DFT results

Crystal	Case	Method	Remark	d_min(Co-Rh) [Å]	Bader-analysis charge state of the cobalt solute (negative = electrons gained) [e]	Δδ_n (normal expansion, relative to clean GB) [Å]	μ(Co solute) [μB]
Co at the Σ5 (310)[001] symmetric tilt grain boundary in fcc Rh	substituting for Rh, 4.38 solute atoms per nm²	r2SCAN	the solute changed the boundary's structure	2.34	0.46	-0.15	2.16